First-principles data

formula; space group; system; theory; remark; result
TiSi2; #63; gold atom occupying a silicon lattice site (Au_Si), most favorable crystallographically distinct site; r²SCAN; -; "Bader charge of Au -1.19 e; magnetic moment of Au 0 μB; relaxation volume 5.5 Å³; shortest Au-Si distance 2.52 Å; shortest Au-Ti distance 2.77 Å"
Ni3Si; Pm-3m; added Au atom, having taken the site of one Ni, which it pushed off; r²SCAN; -; "Bader charge of Au -0.60 e; magnetic moment of Au 0 μB; relaxation volume 26.3 Å³; shortest Au-Ni distance 2.55 Å; shortest Au-Si distance 2.62 Å"
TiN; #225; added Au atom, in a N site, the original N pushed off it; r²SCAN; -; "Bader charge of Au -1.03 e; magnetic moment of Au 0 μB; relaxation volume 28.4 Å³; shortest Au-Ti distance 2.38 Å; shortest Au-N distance 2.90 Å"
TiSi; #62; gold diffusion by exchange with a vacancy, replacing silicon, paired with a silicon vacancy, with b < c < a; r²SCAN; -; "Bader charge of Au (at the transition state) -1.89 e; magnetic moment of Au (at the transition state) 0 μB; relaxation volume (at the transition state) 13.6 Å³; shortest Au-Si distance (at the transition state) 2.40 Å; shortest Au-Ti distance (at the transition state) 2.61 Å"
W2C; #162; gold diffusion by exchange with a vacancy, occupying the W lattice site, associated with a missing W atom; r²SCAN; -; "Bader charge of Au (at the transition state) -0.47 e; magnetic moment of Au (at the transition state) 0 μB; relaxation volume (at the transition state) -0.2 Å³; shortest Au-C distance (at the transition state) 2.31 Å; shortest Au-W distance (at the transition state) 2.67 Å"
Au atom inserted into amorphous Ti47N33O20; -; initial guess: largest voids, structure relaxed, mean across sites; r²SCAN; a learned potential made the glass; "Bader charge of Au (at the easiest hop's saddle) -0.67 e; Bader volume of Au (at the easiest hop's saddle) 24.5 Å³; magnetic moment of Au (at the easiest hop's saddle) 0 μB; distance from Au to its nearest atom (at the easiest hop's saddle) 2.26 Å"
ZrB2; P6/mmm; Au migration by the vacancy mechanism, on Zr's site, paired with a vacancy of Zr; r²SCAN; -; "Bader charge of Au (at the transition state) -0.46 e; magnetic moment of Au (at the transition state) 0 μB; relaxation volume (at the transition state) 4.4 Å³; shortest Au-B distance (at the transition state) 2.30 Å; shortest Au-Zr distance (at the transition state) 2.74 Å"